DFT-r2SCAN predicts that the Cu–In complex (Cu_i–In_Si) in diamond cubic Si (net charge 0 e) (remark: such values missed their lab check; one k-point can split like atoms by about 0.3 eV; the frozen core may make Si's shifts 10 to 20% too large) has an initial-state Si 2p core-level binding-energy shift relative to the perfect crystal, averaged over 2 atoms 2.1 Å from the defect center of -0.19 eV, an initial-state Si 2p core-level binding-energy shift relative to the perfect crystal, averaged over 3 atoms 3.1 Å from the defect center of 0.13 eV, an initial-state chemical shift of the silicon 2p binding energy for one atom 3.2 Å from the centre of the defect, referenced to the perfect lattice of 0.13 eV, an initial-state Si 2p core-level binding-energy shift relative to the perfect crystal, averaged over 2 atoms 3.4 Å from the defect center of -0.46 eV, an initial-state Si 2p core-level binding-energy shift relative to the perfect crystal, averaged over 2 atoms 3.5 Å from the defect center of 0.27 eV and an initial-state chemical shift of the silicon 2p binding energy for one atom 4.2 Å from the centre of the defect, referenced to the perfect lattice of 0.23 eV.
DFT-r2SCAN gives P on Ge's site next to interstitial O in zinc-blende SiGe in F-43m (an ordered alloy, charge +1) (remark: such values missed their lab check; one k-point can split like atoms by about 0.3 eV; the frozen core may make Si's shifts 10 to 20% too large) an initial-state chemical shift of the silicon 2p binding energy for one atom 1.4 Å from the centre of the defect, referenced to the perfect lattice of 0.81 eV, an initial-state Si 2p core-level binding-energy shift relative to the perfect crystal, averaged over 2 atoms 2.7 Å from the defect center of 0.79 eV, an initial-state chemical shift of the silicon 2p binding energy for one atom 3.5 Å from the centre of the defect, referenced to the perfect lattice of 0.61 eV, an initial-state Si 2p core-level binding-energy shift relative to the perfect crystal, averaged over 2 atoms 3.9 Å from the defect center of 0.08 eV and an initial-state chemical shift of the silicon 2p binding energy for one atom 4.9 Å from the centre of the defect, referenced to the perfect lattice of 0.14 eV.
DFT-r2SCAN gives interstitial C in alpha-quartz SiO2 in P3221 (charge +2) (remark: such values missed their lab check; metastable, as the same atoms form a lower defect; the frozen core may make Si's shifts 10 to 20% too large) an initial-state chemical shift of the silicon 2p binding energy for one atom 0.9 Å from the centre of the defect, referenced to the perfect lattice of 3.11 eV, an initial-state Si 2p ΔBE referenced to the defect-free host (1 atom, distance to defect center 3.1 Å, algebraic minimum over 2 nonequivalent sites at that distance) of 2.25 eV, a Si 2p BE shift vs. defect-free bulk in the initial-state approximation (single atom 3.1 Å from the defect centre, higher-valued of 2 environments at this distance) of 2.62 eV, an initial-state chemical shift of the silicon 2p binding energy for one atom 3.3 Å from the centre of the defect, referenced to the perfect lattice of 1.65 eV, an initial-state chemical shift of the silicon 2p binding energy for one atom 3.5 Å from the centre of the defect, referenced to the perfect lattice of 2.11 eV and an initial-state chemical shift of the silicon 2p binding energy for one atom 3.9 Å from the centre of the defect, referenced to the perfect lattice of 2.33 eV.
DFT-r2SCAN predicts that the H–Ti complex (H_i–Ti_Si) in β-Si3N4 (net charge -1 e) (remark: such values missed their lab check; the frozen core may make Si's shifts 10 to 20% too large) has an initial-state Si 2p core-level binding-energy shift relative to the perfect crystal, averaged over 2 atoms 2.2 Å from the defect center of -0.75 eV, an initial-state chemical shift of the silicon 2p binding energy for one atom 3.0 Å from the centre of the defect, referenced to the perfect lattice of -0.49 eV, an initial-state Si 2p core-level binding-energy shift relative to the perfect crystal, averaged over 2 atoms 3.1 Å from the defect center of -0.31 eV and an initial-state Si 2p core-level binding-energy shift relative to the perfect crystal, averaged over 2 atoms 3.2 Å from the defect center of -0.95 eV.
DFT-r2SCAN predicts that the H interstitial (H_i) in 4H-SiC in P63mc, #186 (4H polytype, charge state +1) (remark: such values missed their lab check; the frozen core may make Si's shifts 10 to 20% too large) has an initial-state Si 2p ΔBE referenced to the defect-free host (1 atom, distance to defect center 1.9 Å, algebraic minimum over 2 nonequivalent sites at that distance) of 0.87 eV, a Si 2p BE shift vs. defect-free bulk in the initial-state approximation (single atom 1.9 Å from the defect centre, higher-valued of 2 environments at this distance) of 0.93 eV, an initial-state chemical shift of the silicon 2p binding energy for one atom 2.2 Å from the centre of the defect, referenced to the perfect lattice of 0.56 eV, an initial-state chemical shift of the silicon 2p binding energy for one atom 2.5 Å from the centre of the defect, referenced to the perfect lattice of 0.45 eV, an initial-state Si 2p core-level binding-energy shift relative to the perfect crystal, averaged over 2 atoms 2.8 Å from the defect center of 0.39 eV and an initial-state chemical shift of the silicon 2p binding energy for one atom 3.0 Å from the centre of the defect, referenced to the perfect lattice of 1.01 eV.
DFT-r2SCAN gives F on O's site in HfSiO4 in I41/amd (charge +1) (remark: such values missed their lab check; the frozen core may make Si's shifts 10 to 20% too large) an initial-state chemical shift of the silicon 2p binding energy for one atom 1.7 Å from the centre of the defect, referenced to the perfect lattice of 1.18 eV and an initial-state chemical shift of the silicon 2p binding energy for one atom 3.2 Å from the centre of the defect, referenced to the perfect lattice of 0.30 eV.
DFT-r2SCAN gives the vacancy–F complex (V_O–F_O) in Si2N2O in Cmc21, #36 (net charge +1 e) (remark: such values missed their lab check; the frozen core may make Si's shifts 10 to 20% too large) an initial-state Si 2p core-level binding energy shift relative to the pristine crystal, averaged over 2 atoms at 2.8 Å from the defect center (lower value of 2 inequivalent site types at that distance) of 0.57 eV and an initial-state ΔE_B(Si 2p) w.r.t. perfect crystal (avg. of 2 atoms at r = 2.8 Å from defect center, higher-valued of 2 site types at this r) of 1.48 eV.